Simulation summary

Within r²SCAN, a (001)-oriented surface of ScZr₄N₅ (scandium zirconium nitride) (I4/m) is found to have a work function φ of 2.0 eV.
Within Meep, on r2SCAN, CsHgTl₄ intermetallic (Pmma) is found to have a contrast for dense lines and spaces on the mask of 95.2 % and a mask's best-focus shift between two pitches of 18.9 nm.
Rb₂Sn₂S₃ (rubidium tin sulfide) (I2₁3) was studied in phonons at Γ and the response to a field (r2SCAN+rVV10), where its static dielectric constant ε_s (AMSET input) equals 9.4 and its effective polar optical phonon energy equals 29 meV.
Within anisotropic Eliashberg theory in r2SCAN, Nb₄CoP (niobium cobalt phosphide) (P4/mcc) is found to have an anisotropic Eliashberg T_c (r2SCAN, with any spin-orbit correction) of 2.6 K.
behierite (tantalum orthoborate) was studied in HSE, where its theoretical energy band gap equals 5.3 eV.
Ca2 S1 Se2 Zn1 (Cmc2₁) (temperature: 300) was studied in GGA-PBEsol, where its lattice thermal conductivity κ_l parallel to c at T = 300 K from Boltzmann transport calculations with the PBEsol functional equals 2.63 W/(m K).
Within r²SCAN, Sr4Rh3C5 (C2/m) is found to have a ΔH_f of -0.3 eV atom⁻¹.
Within r²SCAN, Li₂Ag₅Cd₅ intermetallic (C2/m) is found to have a density of 8.49 g/cm^3, an energy above the lowest-energy combination of other phases of 20 meV per atom, an atomisation energy per atom of 2.04 eV atom⁻¹ and a N(E_F) of 0.26 per eV per atom.